[r²SCAN] K3Sr2PtO6 in C2/m: field gradient Vzz (Sr) = 9.74 ×10²¹ V/m², field gradient's asymmetry (Sr) = 0.10, quadrupole coupling size (Sr) = 71.8 MHz, highest NQR line (Sr) = 12.0 MHz
[r²SCAN+rVV10] NaSn(C2O4)F·H2O in P-1: electron mass (at 13° from the normal to the ab plane) = 3.0 m_e, electron mass (at 25° from a) = 6.6 m_e, electron mass (at 17° from b) = 14 m_e